Simulation summary

Crystal; Symmetry; Method; Remark; Result
Br6IrMg; No. 12; r²SCAN+rVV10; -; net magnetic moment 0.00 μB/atom
Ba3PdAu3; Imm2; r2SCAN; -; "plasma frequency 2.74 eV; rms Fermi velocity 4.11 ×10⁵ m/s; resistivity times mean free path 30.2 ×10⁻¹⁶ Ω m²; lowest plasma frequency 2.48 eV; highest plasma frequency 2.99 eV; resistivity times mean free path along best axis 27.1 ×10⁻¹⁶ Ω m²"
Ba2Br6Ni; No. 14; r²SCAN+U+rVV10; -; "field gradient Vzz (Ba) 3.29 ×10²¹ V/m²; field gradient's asymmetry (Ba) 0.88; quadrupole coupling size (Ba) 18.8 MHz; highest NQR line (Ba) 10.5 MHz; field gradient Vzz (Ni) 2.71 ×10²¹ V/m²; field gradient's asymmetry (Ni) 0.79"
AsCoO6V; No. 163; r²SCAN+U; -; "mean Bader basin volume (Co) 9.4 Å³; mean Bader basin volume (V) 6.1 Å³; mean Bader basin volume (As) 5.7 Å³; mean Bader basin volume (O) 11.5 Å³"
K4Te4Zr; No. 137; r²SCAN+rVV10; -; "electron mass (in the ab plane) 3.5 m_e; electron mass (along c) 4.9 m_e"
CuGa12Y4; No. 229; r2SCAN; -; "shear modulus 42.5 GPa; Young's modulus 108 GPa; Poisson ratio 0.28; density 6.62 g/cm³; hydrostatic bulk modulus 80.5 GPa; universal anisotropy index 0.14"
CeCoCsS3; No. 63; r²SCAN+rVV10; -; "mean Bader basin volume (Cs) 36.8 Å³; mean Bader basin volume (Ce) 18.9 Å³; mean Bader basin volume (Co) 13.4 Å³; mean Bader basin volume (S) 31.3 Å³"
InPd; No. 221; r2SCAN; -; states at the Fermi level 0.31 per eV per atom
Zr3TiBi4; Pmmn; r²SCAN+rVV10; -; "states at the Fermi level per eV per atom of its element (Zr 4d) 0.79; states at the Fermi level per eV per atom of its element (Ti 3d) 0.87; states at the Fermi level per eV per atom of its element (Bi 6s) 0.020; states at the Fermi level per eV per atom of its element (Bi 6p) 0.19"
Ir5MgV4; No. 123; r2SCAN; -; "plasma frequency 5.22 eV; rms Fermi velocity 4.65 ×10⁵ m/s; resistivity times mean free path 9.17 ×10⁻¹⁶ Ω m²; lowest plasma frequency 4.11 eV; highest plasma frequency 5.69 eV; resistivity times mean free path along best axis 7.70 ×10⁻¹⁶ Ω m²"
Cl6Co2Zn; No. 15; r²SCAN+U+rVV10; -; "energy above hull 62 meV/atom; density 2.98 g/cm³"
CsCuS3; No. 15; r²SCAN+rVV10; -; distance to the next valence band 0.39 eV
K3H2I3; C2/m; r²SCAN+rVV10; -; volume 36.7 Å³/atom
Ni2As2O7; P1; r²SCAN+U; -; "electrons per atom (filled shells, O 2p) 5.0; band centre from the valence band top (filled shells, O 2p) -3.02 eV"
Au2PuSi2; No. 139; r2SCAN; -; "interband ε2 (0.5 eV) 56; interband ε2 (0.75 eV) 35; interband ε2 (1 eV) 27; interband ε2 (1.25 eV) 27; interband ε2 (1.5 eV) 25; interband ε2 (2 eV) 17"
BaMg2(BO3)2; P-1; r2SCAN; -; "nearest neighbours (B–O) 1.36 Å; nearest neighbours (Mg–O) 1.91 Å; nearest neighbours (Ba–O) 2.72 Å"
MnSn2Ta6; No. 189; r2SCAN; -; "elastic constant (C11) 282 GPa; elastic constant (C12) 139 GPa; elastic constant (C13) 146 GPa; elastic constant (C33) 224 GPa; elastic constant (C44) 85.7 GPa"
CuFeAlO4; P4122; r²SCAN+U; -; "mean Bader charge (Cu) 1.24 e; mean Bader charge (Fe) 1.91 e; mean Bader charge (Al) 2.58 e; mean Bader charge (O) -1.43 e"
EuZrSb2; R-3m; r²SCAN+rVV10; -; calculated band gap 0.00 eV
Br8Pb2PuTl; No. 10; r²SCAN+rVV10; -; magnetisation 0.13 T
FeRu5Zr6; No. 71; r2SCAN; -; "mean Bader basin volume (Zr) 13.3 Å³; mean Bader basin volume (Fe) 17.2 Å³; mean Bader basin volume (Ru) 21.8 Å³"
Co6CuSc12; No. 204; r2SCAN; -; "mean Bader charge (Co) -1.87 e; mean Bader charge (Cu) -2.23 e"
LiAuSn; P63/mmc; r2SCAN; metallic, and in good metals electrons carry most of the heat; "electronic thermal conductivity by Wiedemann Franz at 300 K 34 W/(m K); bulk over shear modulus 3.98; longitudinal sound speed 3.17 km/s; transverse sound speed 1.38 km/s; mean sound speed 1.56 km/s; Debye temperature 173 K; minimum lattice thermal conductivity 0.46 W/(m K)"
BaMnSe3Zn; No. 63; r²SCAN+rVV10 shifted to the HSE06 gap; -; "calculated onset above band gap 0.67 eV; onset of direct absorption at 10 per μm 3.57 eV; direct absorption at 589 nm 0.00 per μm; efficiency of an ideal solar cell 0.5 μm thick by direct absorption 3.6 %"
C11H8IN3O2; No. 2; r²SCAN+rVV10; -; "electron density of states mass 7.2 m_e; effective density of conduction states at 300 K 4.8e+20 per cm³; distance to the next conduction band 0.02 eV; hole density of states mass 20 m_e; effective density of valence states at 300 K 2.2e+21 per cm³; distance to the next valence band 0.09 eV"
Hf3ZrN2; P-3m1; r2SCAN; -; "nearest neighbours (Hf–N) 2.25 Å; nearest neighbours (Zr–N) 2.30 Å"
Ge2V; No. 139; r2SCAN; -; states at the Fermi level 0.40 per eV per atom
SrCa(OH)2Cl2; P3m1; HSE06; -; "calculated least direct gap 6.69 eV; calculated band gap with spin-orbit coupling 6.66 eV"
Cs2AcU3O12; R-3m; r2SCAN; -; "electrons per atom (filled shells, Cs 5p) 5.9; band centre from the Fermi level (filled shells, Cs 5p) -6.60 eV; electrons per atom (filled shells, Ac 6d) 0.9; band centre from the Fermi level (filled shells, Ac 6d) -2.76 eV; electrons per atom (filled shells, Ac 5f) 0.4; band centre from the Fermi level (filled shells, Ac 5f) -2.01 eV"
CePaTe4; No. 44; r²SCAN+rVV10; -; states at the Fermi level 0.24 per eV per atom
F6FeRb2Sb; No. 139; r²SCAN+U shifted to the HSE06 gap; -; "refractive index at long wavelengths 1.64; electronic permittivity 2.68; refractive index at 589 nm 1.71; birefringence at long wavelengths 0.029; birefringence at 589 nm 0.038; onset of direct absorption at 1 per μm 2.15 eV"
BrCu; No. 194; r2SCAN; -; "electrons per atom (filled shells, Cu 3d) 9.8; band centre from the valence band top (filled shells, Cu 3d) -1.56 eV; electrons per atom (filled shells, Br 4p) 5.5; band centre from the valence band top (filled shells, Br 4p) -4.34 eV"